Calculated properties

Task: estimate the BEEF-vdW on rescaled rev-vdW-DF2 geometries result for In in place of one Co atom 0.7 Å below the Si-terminated CoSi2(111) surface (In relaxes off the site) (remark: the same calculation in rev-vdW-DF2 missed its lab check on pure metals; the thin clean slab is slightly more stable with its upper planes slid; reference state: metastable, as a structure with a displaced host atom lies lower).
Answer: segregation energy (from the like site 3.8 Å deep, negative if this site is favored) -2.89 eV

Task: estimate the HSE06 on r²SCAN geometries result for substitutional S on the C site at the (111) extrinsic stacking fault in SiC [No. 216] (q = 0) (remark: not checked against measurements; the cell has little or no gap; the charge may not stay on the guest).
Answer: segregation energy (on the site nearest the fault plane, negative if bound) 0.826 eV and segregation energy (on the lowest site near the fault, negative if bound) 0.546 eV

Q: What does r²SCAN+rVV10 on rescaled rev-vdW-DF2 geometries give for the Al_Ni substitutional defect in the first atomic layer of the Ni-terminated δ-Ni<sub>2</sub>Si(100) surface (axes chosen so that b < a < c) (remark: the same calculation in rev-vdW-DF2 missed its lab check on pure metals)?
A: The segregation energy (from the like site 4.4 Å deep, negative if this site is favored) is -1.03 eV.

Q: What does r²SCAN give for Rh_Au at the (111) CTB in Au [No. 225] (remark: not checked against measurements)?
A: The segregation energy (on the site nearest the fault plane, negative if bound) is 0.065 eV and the segregation energy (on the lowest site near the fault, negative if bound) is 0.039 eV.

Task: estimate the r²SCAN+rVV10 on rescaled rev-vdW-DF2 geometries result for one Ge atom filling a single Co vacancy 0.9 Å beneath the Co/Si-terminated (100) facet of CoSi (structural relaxation displaces germanium from the site) (remark: the same calculation in rev-vdW-DF2 missed its lab check on pure metals; the slab may have a lower magnetic state).
Answer: segregation energy (from the like site 4.3 Å deep, negative if this site is favored) -3.06 eV

Q: What does PBEsol on r²SCAN geometries give for Y_Ir at the ISF on the (111) plane in Ir [No. 225] (remark: not checked against measurements)?
A: The segregation energy (on the site nearest the fault plane, negative if bound) is -0.409 eV.

Task: estimate the rev-vdW-DF2 result for one Ge-for-Sc substitution 2.6 Å deep in ScSi(010) with Sc termination (axes c < a < b) (remark: this method missed its lab check on pure metals; run without spin, though it may be magnetic; reference state: run without spin, though it may be magnetic).
Answer: segregation energy (from the like site 4.8 Å deep, negative if this site is favored) -0.21 eV

Q: What does PBEsol on r²SCAN geometries give for Fe on In's site at the antiphase boundary on (110) in InP [F-43m] (after sliding sideways from the ideal structure, charge 0) (remark: not checked against measurements; the reference site may not be converged; a structure wasn't relaxed in its final electronic state)?
A: The segregation energy (on the site nearest the fault plane, negative if bound) is -0.027 eV and the segregation energy (on the lowest site near the fault, negative if bound) is -0.058 eV.

Q: What does PBEsol on r²SCAN geometries give for interstitial B atom at an intrinsic stacking fault (ISF) on (111) in Pt [No. 225] (remark: not checked against measurements)?
A: The segregation energy (on the lowest site in the fault, negative if bound) is -0.257 eV.

Task: estimate the PBEsol on r²SCAN geometries result for Ta substituting for Al at the (110) antiphase boundary in NiAl [No. 221] (1/2[1-11] shift, after a sideways translation away from the ideal geometry) (remark: not checked against measurements).
Answer: segregation energy (on the site nearest the fault plane, negative if bound) -0.175 eV

Q: What does HSE06 on r²SCAN geometries give for In_Ga at the ISF on the (111) plane in GaSb [No. 216] (q = 0) (remark: not checked against measurements)?
A: The segregation energy (on the site nearest the fault plane, negative if bound) is -0.028 eV.

Q: What does PBEsol on r²SCAN geometries give for Ta replacing Ru at the I<sub>1</sub> fault, (0001) plane, in Ru [No. 194] (remark: not checked against measurements)?
A: The segregation energy (on the site nearest the fault plane, negative if bound) is -0.197 eV.

Task: estimate the RPBE on r²SCAN geometries result for Ga on Cu's site at the extrinsic stacking fault on (111) in Cu [Fm-3m] (remark: not checked against measurements).
Answer: segregation energy (on the site nearest the fault plane, negative if bound) -0.034 eV and segregation energy (on the lowest site near the fault, negative if bound) -0.040 eV

Q: What does HSE06 on r²SCAN geometries give for C on N's site at the I2 stacking fault on (0001) in AlN [P63mc] (charge -1) (remark: not checked against measurements)?
A: The segregation energy (on the site nearest the fault plane, negative if bound, from the side of the polar fault on which the guest's energy is lower) is 0.296 eV and the segregation energy (on the lowest site near the fault, negative if bound, from the side of the polar fault on which the guest's energy is lower) is 0.001 eV.

Task: estimate the PBEsol on r²SCAN geometries result for As_W at the (112) CTB in W [No. 229] (remark: not checked against measurements).
Answer: segregation energy (on the site nearest the fault plane, negative if bound) -0.146 eV and segregation energy (on the lowest site near the fault, negative if bound) -0.516 eV

Q: What does r²SCAN give for C substituting for As at the (110) antiphase boundary in AlAs [No. 216] (with an in-plane translation away from the ideal structure, q = -1) (remark: not checked against measurements; the reference site may not be converged)?
A: The segregation energy (on the site nearest the fault plane, negative if bound) is 0.360 eV and the segregation energy (on the lowest site near the fault, negative if bound) is -0.138 eV.

Q: What does PBEsol on r²SCAN geometries give for Re on Rh's site at the top of the slip by 1/6[11-2] on (111) in Rh [Fm-3m] (remark: not checked against measurements)?
A: The segregation energy (on the site nearest the fault plane, negative if bound) is 0.100 eV and the segregation energy (on the lowest site near the fault, negative if bound) is -0.106 eV.

Q: What does rev-vdW-DF2 give for Sn in place of one Ni atom 0.5 Å below the Ni/Si-terminated NiSi(111) surface (axes b < a < c) (remark: this method missed its lab check on pure metals; a host atom moved far off its site; reference state: metastable, as a structure with a displaced host atom lies over 1 eV lower)?
A: The segregation energy (from the like site 4.0 Å deep, negative if this site is favored) is -3.16 eV.

Task: estimate the PBEsol on r²SCAN geometries result for Fe on Sc's site at the antiphase boundary on (111) in Al3Sc [Pm-3m] (with a shift of 1/2[1-10]) (remark: not checked against measurements; the reference site may not be converged).
Answer: segregation energy (on the site nearest the fault plane, negative if bound) -0.662 eV

Q: What does r²SCAN give for Cd replacing Zn at the I<sub>1</sub> fault, (0001) plane, in ZnO [No. 186] (q = 0) (remark: not checked against measurements)?
A: The segregation energy (on the site nearest the fault plane, negative if bound) is -0.020 eV and the change in the fault energy per 1% of sites (estimated for a dilute random solution) is 0.3 mJ/m².

Q: What does r²SCAN+rVV10 on rescaled rev-vdW-DF2 geometries give for one Ti-for-Si substitution 2.7 Å deep in IrSi(011) with Si termination (axes chosen so that b < a < c) (remark: the same calculation in rev-vdW-DF2 missed its lab check on pure metals; reference state: a whole plane shifted sideways, so it may depend on the slab's size)?
A: The segregation energy (from the like site 4.5 Å deep, negative if this site is favored) is -0.47 eV.

Task: estimate the r²SCAN (VASP) result for C_As at the ISF on the (111) plane in GaAs [No. 216] (q = -1) (remark: not checked against measurements; uncertain by about 0.005 eV from the potential step across the fault).
Answer: segregation energy (on the site nearest the fault plane, negative if bound, from the side of the polar fault on which the guest's energy is lower) 0.064 eV and segregation energy (on the lowest site near the fault, negative if bound, from the side of the polar fault on which the guest's energy is lower) 0.015 eV

Q: What does rev-vdW-DF2 give for Sb in place of one Nb atom 1.2 Å below the Si-terminated NbSi2(10-12) surface (Sb relaxes off the site) (remark: this method missed its lab check on pure metals; reference state: metastable, as a structure with a displaced host atom lies lower)?
A: The segregation energy (from the like site 4.1 Å deep, negative if this site is favored) is -3.17 eV.

Q: What does r²SCAN (VASP) give for interstitial Cr at the (111) extrinsic stacking fault in Ge [No. 227] (q = +1) (remark: not checked against measurements)?
A: The segregation energy (on the lowest site in or beside the fault, negative if bound) is -0.074 eV.